Calculated properties

- Ho4Ga2AlSi2 (space group C2/m): r²SCAN volume per atom 21.4 Å3/atom